Simulation summary

compound, system, theory, remark, result
"ZrO2, tetragonal, S.G. P42/nmc, cation sites 6.25% Mg and 6.25% Mo", "cell and ions relaxed to zero stress, single Zr28Mg2Mo2O64 SQS cell", r2SCAN+rVV10, "this method missed its lab check; the tetragonal cell is distorted, and is tetragonal only on average; the cell is held, and may deform if free", mean static permittivity (at fixed strain) 40.2; lowest principal static permittivity (at fixed strain) 21.1; middle principal static permittivity (at fixed strain) 44.8; highest principal static permittivity (at fixed strain) 54.5
GdScO3 perovskite, "biaxially strained (110) film, ε = -2%, Pnma structure, a_pc ≤ b_pc, single domain, clamped (constant strain), T = 0 K", GGA-PBEsol, not checked against measurements, mean static permittivity 26.0; static permittivity normal to the film 23.0; static permittivity along a 25.3; static permittivity along b 25.3; static permittivity along c 27.4